Within GGA-PBE, wolframite-type scandium tantalate is found to have an energy relative to the P-4m2 structure of -144.9 meV/atom. Within GGA-PBE, M'-yttrium tantalate (P2/c, monoclinic) (remark: doubtful: it includes the strain energy of another functional's geometry) is found to have an energy relative to the P-4m2 structure of -234.9 meV/atom.